| compound | space group | system | method | remark | result |
|---|---|---|---|---|---|
| PbRuTeO6 | P312 | (11-20) surface, 7.9 Å film | MACE-MPA-0 (machine-learned potential) | - | surface energy 0.5 J/m² |
| Au3Ge2 | P-1 | (100) face, 14.7 Å thick | HSE | doubtful: it includes the strain energy of another functional's geometry | surface energy 0.5 J/m² |
| ordered Mg0.25Zn0.75Se0.5S0.5 | Cmm2 | - | HSE | - | mean atomic volume 22 Å3/atom |
| Rb2MnHgCl6 | R-3 | - | r²SCAN | not the ground state | unit-cell parameter a 7.324 Å; c-axis length 17.64 Å |